Calculated properties

When SiMe4 adsorbed on bare In0.5Ga0.5As(110) (molecular adsorbate, areal density 0.69 nm⁻²) is calculated with HSE06-D3//r2SCAN+rVV10 (remark: the same calculation in r2SCAN+rVV10 missed its lab check; the alloy is an ordered stand-in), the binding energy to the surface (negative if bound) is -0.66 eV. When Cu(P(CH3)3)(acac) adsorbed on Al/Cu-terminated θ-CuAl2(101) (acac: acetylacetonate) is calculated with r2SCAN+rVV10//rev-vdW-DF2 (remark: the same calculation in rev-vdW-DF2 missed its lab check; some starts fell apart, so it may be short-lived), the ΔE_ads (negative for stable adsorption) is -3.04 eV and the formation energy relative to Cu(s), CH4(g), H2O(g), PH3(g) and H2(g) is 4.86 eV. We ran r2SCAN+rVV10//rev-vdW-DF2 on Mo(C6H6)2 adsorbed on (112)-oriented, Si-terminated tetragonal MoSi2 after prior adsorption of 4.8 I atoms/nm² (slab area 1.65 × 10⁻¹⁴ cm² per cell) (remark: the same calculation in rev-vdW-DF2 missed its lab check on clean surfaces; includes a transfer of charge that depends on the cell, and is probably overstated) and found that its ΔE_ads (negative for stable adsorption) is -1.51 eV and its E_ads − E_ads(clean surface), positive if weaker is -0.40 eV. When bare Ge(111)-(2×2) with adatoms and rest atoms, with adsorbed WF6 (molecular adsorbate, areal density 0.60 nm⁻²) is calculated with r2SCAN+rVV10 (remark: this method missed its lab check), the binding energy to the surface (negative if bound) is -0.64 eV. When CH3CH2CH3 adsorbed on Al/Cu-terminated η2-CuAl(001) (axes b < c < a) is calculated with r2SCAN+rVV10//rev-vdW-DF2 (remark: the same calculation in rev-vdW-DF2 missed its lab check), the ΔE_ads (negative for stable adsorption) is -0.33 eV and the formation energy with CH4(g) and H2(g) as reference states is 1.18 eV. When SiMe3(NMe2) adsorbed on GaN(0001), with three F for every four top Ga atoms (molecular adsorbate, areal density 0.95 nm⁻²) is calculated with r2SCAN+rVV10 (remark: not checked against measurements; the slab has an unscreened polarization field; a bond of the surface opens), the binding energy to the surface (negative if bound) is -2.07 eV. When CH3CH2NHCH3 adsorbed on Co/Si-terminated CoSi2(110) is calculated with r2SCAN+rVV10//rev-vdW-DF2 (remark: the same calculation in rev-vdW-DF2 missed its lab check), the ΔE_ads (negative for stable adsorption) is -1.36 eV and the reaction energy to form it from the gases CH4, NH3 and H2 is 1.37 eV. We ran rev-vdW-DF2 on OH on Co(0001)-(1×1)-H with H in fcc hollow sites (molecular adsorbate, areal density 1.19 nm⁻²) (remark: not checked against measurements; at best metastable, as a reacted form is lower in r2SCAN+rVV10; a bond of the surface opens) and found that its binding energy to the surface (negative if bound) is -2.11 eV. When HI adsorbed on the Pt(111) surface is calculated with rev-vdW-DF2 (remark: this method missed its lab check; some starts fell apart, so it may be short-lived), the ΔE_ads (negative for stable adsorption) is -0.72 eV. When CoH(PF3)4 adsorbed on Co/Si-terminated CoSi(100) precovered with 5.1 P per nm² (1.56 nm² cell) is calculated with r2SCAN+rVV10//rev-vdW-DF2 (remark: the same calculation in rev-vdW-DF2 missed its lab check on clean surfaces; the slab's lower magnetic state isn't used), the ΔE_ads (negative for stable adsorption) is -0.61 eV and the E_ads − E_ads(clean surface), positive if weaker is 0.22 eV. We ran rev-vdW-DF2 on H2 adsorbed at 13.9 N nm⁻² precoverage on the Al-terminated γ-TiAl(110) surface (slab area 1.37 × 10⁻¹⁴ cm² per cell) (remark: this method missed its lab check on clean surfaces; the surface itself rearranges; the layer rearranges into a lower form than its reference; an adsorbed state may be short-lived; the layer has a lower arrangement that the search missed; may include a further rebuilding of the surface) and found that its ΔE_ads (negative for stable adsorption) is -0.21 eV and its E_ads − E_ads(clean surface), positive if weaker is -0.17 eV. We ran r2SCAN+rVV10//rev-vdW-DF2 on NO adsorbed on Ir(111) with an Cl precoverage of 7.8 nm⁻² (slab area 1.03 × 10⁻¹⁴ cm² per cell) (remark: the same calculation in rev-vdW-DF2 missed its lab check on clean surfaces; the layer rearranges into a higher form than its reference, and a lower one may exist; the search may have missed a lower arrangement of the layer) and found that its ΔE_ads (negative for stable adsorption) is -2.00 eV and its E_ads − E_ads(clean surface), positive if weaker is 0.26 eV. When Cl/Al3Ta(110) (adatom, Al-terminated surface, preadsorbed C at 9.3 nm⁻²) (slab area 1.4 × 10⁻¹⁴ cm² per cell) is calculated with RPBE//rev-vdW-DF2 (remark: the same calculation in rev-vdW-DF2 missed its lab check on clean surfaces; the surface itself rearranges; the layer rearranges into a lower form than its reference; the layer has a lower arrangement that the search missed; the search may have missed a lower arrangement of the layer; may include a further rebuilding of the surface), the ΔE_ads (negative for stable adsorption) is -4.20 eV. When atomic nitrogen on clean a-Al2O3 (surface concentration 0.90E14 cm-2) is calculated with rev-vdW-DF2//r2SCAN+rVV10 (remark: not checked against measurements; one small patch, and a learned potential made the glass), the binding energy to the surface (negative if bound) is -1.50 eV and the adsorption energy E_ads, with ½ E(N2) as the adsorbate reference is 3.66 eV. We ran RPBE//rev-vdW-DF2 on Ru(acac)2(CO)2 adsorbed on Ru(0001) precovered with 5.7 NH per nm² (1.59 nm² cell, acac: acetylacetonate) (remark: the same calculation in rev-vdW-DF2 missed its lab check on clean surfaces) and found that its ΔE_ads (negative for stable adsorption) is 1.17 eV and its E_ads − E_ads(clean surface), positive if weaker is 0.64 eV. When CH3CH2OH adsorbed on Rh(111) with an F precoverage of 9.9 nm⁻² (slab area 1.01 × 10⁻¹⁴ cm² per cell) is calculated with RPBE//rev-vdW-DF2 (remark: the same calculation in rev-vdW-DF2 missed its lab check on clean surfaces), the ΔE_ads (negative for stable adsorption) is -0.78 eV and the E_ads − E_ads(clean surface), positive if weaker is -0.82 eV.